{"formula": "Zr5CN4 (100) surface", "sg": "C2/m", "case": "9.3 Å film", "xc": "r2SCAN", "density of electronic states g(E) within roughly 0.2 eV on either side of the Fermi level [states/eV per atom]": 0.293}
{"formula": "Mo3IrO8", "sg": "P2/m", "xc": "MACE-MPA-0 (machine-learned potential)", "cell volume per atom [Å³ per atom]": 11.9}
{"formula": "PtCu2 (100) surface", "sg": "I4/mmm", "case": "4.1 Å film", "xc": "MACE-MPA-0 (machine-learned potential)", "remark": "doubtful: the cell's symmetry or starting geometry may have kept it from a lower structure", "surface energy [J/m2]": 1.63}
{"formula": "Si2GeSn", "sg": "Pmma", "case": "As dopant on a Sn site (AsSn), 12.5% As", "xc": "PBE", "remark": "doubtful", "density of electronic states g(E) within roughly 0.4 eV on either side of the Fermi level [states/eV per atom]": 0.140}